First-principles data

- monoclinic AlNbO4 (C2/m), (110) surface, thickness t = 10.7 Å: r2SCAN electron affinity 3.5 eV
- tetragonal IrCu7 (P4/mmm): PBEsol density of states within about 0.4 eV of the Fermi level 0.598 states/eV per atom